Calculated properties

Task: estimate the r2SCAN result for the (0 0 1) Sc4NbP5 surface [I4/mmm].
Answer: E_vac − E_F 4.18 eV

Task: estimate the r2SCAN+rVV10 result for the (0001) beta-arsenic telluride surface.
Answer: specific surface energy 0.18 J m⁻²

Q: What does Boltzmann equation in PET-MAD, on a structure that the potential relaxed and DFT didn't give for MgZnNI [Pbca] (temperature: 300)?
A: The ratio of coherences' conductivity κ_C to total lattice thermal conductivity at 300 K (Boltzmann equation, machine-learned force field) is 26.65 %, the four-phonon scattering fraction for heat-carrying phonons at 300 K (BTE, MLIP) is 11.7 %, the thermal-conductivity-weighted median phonon mean free path at 300 K from the BTE with a machine-learning interatomic potential is 5.3 nm, the lattice contribution to the a-axis thermal conductivity at 300 K (MLFF + BTE) is 1.74 W/m·K, the κ_lat along the b axis at 300 K from the phonon Boltzmann equation with a machine-learned potential is 1.34 W/m·K and the c-axis lattice thermal conductivity at 300 K from the Boltzmann transport equation with a machine-learned potential is 1.24 W/m·K.

Q: What does HSE06 give for Sc4Ti3O12 [P-1]?
A: The theoretical VBM–CBM gap is 4.53 eV.

Q: What does r2SCAN give for the (1 1 0) K3CuSn2Si2 surface [Pmmn]?
A: The specific surface energy is 0.27 J m⁻².

Task: estimate the r2SCAN result for MnAg3 [P4/mmm].
Answer: density 9.30 g/cc, decomposition energy ΔE_d (compound minus competing phases) 38 meV/atom, cohesive energy per atom 2.93 eV atom⁻¹ and N(E_F) 0.30 per eV per atom

Q: What does r2SCAN+rVV10 give for Na2SbAsSeS3 [P1]?
A: The rigidity modulus is 12 GPa and the modulus of elasticity in tension is 30 GPa.

Q: What does r2SCAN give for Pr2MgNiO6 [P63mc]?
A: The enthalpy of formation is -2.69 eV atom⁻¹.

Q: What does HSE06 give for Na2LaAg(BO3)2 [P21/c]?
A: The enthalpy of formation is -2.33 eV atom⁻¹.

Task: estimate the r2SCAN+rVV10 result for Mg2SnAs2 [P-3m1].
Answer: average volume per atom 23.5 Å³/atom

Q: What does r2SCAN give for BaEuF4 [P21/m] (remark: the magnetic order is undecided)?
A: The site magnetic moment (max.) is 6.75 Bohr magnetons, the saturation magnetization is 0.84 T and the FM stabilisation energy against the most favourable competing order is 0.0 meV per magnetic atom.

Q: What does r2SCAN give for LiB12 [I-42m]?
A: The enthalpy of formation is 0.01 eV atom⁻¹.

Q: What does r2SCAN give for LuPd3Se4 [Pm-3n]?
A: The incompressibility is 100 GPa.

Task: estimate the r2SCAN+rVV10 result for the (102) surface of Ba6SrBi3F8 [P4mm].
Answer: specific surface energy 0.56 J m⁻²

Q: What does r2SCANh give for TlBaTiTaO6 [R3m]?
A: The enthalpy of formation is -2.90 eV atom⁻¹.

Q: What does HSE06 give for RbNaAl2Te4 [C2/c]?
A: The theoretical VBM–CBM gap is 2.70 eV.

Task: estimate the HSE06+D3 result for PbBiTe2I [P21/m].
Answer: theoretical VBM–CBM gap 0.52 eV

Q: What does r2SCAN give for SrAlSn [P-3m1]?
A: The theoretical VBM–CBM gap is 0.00 eV.

Q: What does r2SCAN give for BaMo2O7 [Pa-3]?
A: The theoretical VBM–CBM gap is 4.36 eV.

Q: What does r2SCAN+U give for CuPtO2 [I-4m2]?
A: The enthalpy of formation is -0.69 eV atom⁻¹.

Q: What does r2SCAN give for Bi6TeO12 [P-1]?
A: The net magnetic moment μ is 0.00 μB/atom.

Task: estimate the HSE06 with spin-orbit coupling, on the junction's k-mesh result for NaZnAs [P4/nmm] (donors: 5, acceptors: 5, bias: 0.3).
Answer: theoretical junction material's electronic gap including spin–orbit effects 1.06 eV

Q: What does r2SCAN give for La4NdO3 [P63/mmc] (remark: 4f moments left out)?
A: The net magnetic moment μ is 0.10 μB/atom.

Q: What does r2SCAN give for aluminum monoxycarbide [Pmc21]?
A: The electronic part of the relative permittivity at the r²SCAN level is 4.88.